Calculated properties

compound, case, theory, remark, result
InN(000-1) with H background coverage around the reaction site, "reaction CH3* + H* → CH4(g) (recombinative desorption) at two neighbouring top atoms (N-CH3 and N-H), 0.75 ML H coverage, 1.30 nm² surface cell", r2SCAN+rVV10, its electronic state is in doubt; the saddle covers only part of the step, zero-point energy difference between transition state and initial state -0.30 eV
amorphous In-Ga-Zn-O (In:Ga:Zn = 1:2:1), "In atom (bonded to 4 O; to 5 O without the defect; 2.75 Å from the defect) at an O vacancy (charge +2; the missing O was bonded to 1 In, 1 Ga and 1 Zn; nearest metals Zn at 2.5 Å, In at 2.8 Å, Ga at 2.9 Å, Ga at 3.2 Å and Zn at 3.3 Å)", r2SCAN, "such values missed their lab check, which had only other elements; a learned potential made the glass", ¹¹⁵In nuclear quadrupole coupling constant (C_Q) -268 MHz; ηQ 0.52
gas-phase formation of Ti(SiHCl2)Cl3 and CH4 from Ti(CH3)Cl3 and SiH2Cl2 by silylation, -, transition-state theory with Eckart tunneling on r2SCAN-D4//ωB97X-D3(BJ), not checked against measurements, "log10 k at 100 °C (high-pressure limit, k in cm³ molecule⁻¹ s⁻¹) -28.9; log10 k at 200 °C (high-pressure limit, k in cm³ molecule⁻¹ s⁻¹) -26.1; log10 k at 300 °C (high-pressure limit, k in cm³ molecule⁻¹ s⁻¹) -24.2; log10 k at 400 °C (high-pressure limit, k in cm³ molecule⁻¹ s⁻¹) -22.9"
amorphous oxide of In and Ga in the atomic ratio 1:5, "Ga atom (bonded to 5 O at 1.83 to 2.28 Å), defect-free quenched configuration #4", LAK on r2SCAN geometries, such values missed their lab check; a learned potential made the glass, ⁷¹Ga NMR quadrupolar coupling parameter C_Q -16.4 MHz